Computed values

Cu2MoO4 (Fd-3m) by DFT (LDA) => electron effective mass 1.78 m_0
intermetallic MoRu5 (Cmmm) by vdW-DF2 => mean density of states in a window of roughly ±0.2 eV centred on E_F 1.299 states/eV per atom
PbO2 (Pnma), +3% uniaxial strain along [010] by hybrid DFT (HSE06) (remark: doubtful) => calculated band gap 0.3 eV [measured: unstrained PbO2 (β, P42/mnm): optical gap 1.7 eV]
CsKNaAs (P-3m1) by DFT-PBEsol => electron effective mass 0.12 m_0
Ag2Cu3 (R-3m) by OFR2 => mean density of states in a window of roughly ±0.2 eV centred on E_F 0.290 states/eV per atom
ErTiSi (P4/nmm), +2.4% biaxial strain in the (110) plane by HSEsol => net spin moment 1.4 μB per atom
Pb3CdSe4 (I4/mmm) by TM => mean atomic volume 27 Å^3/atom
intermetallic Nb10Pb7 (P-31m), -2.4% equibiaxial strain in (0001) by hybrid DFT (HSE06) => mean density of states in a window of roughly ±0.4 eV centred on E_F 0.490 states/eV per atom, ΔE vs. the undeformed cell 16.23 meV atom⁻¹, ⟨σ_∥⟩ (tension positive) -5.020 GPa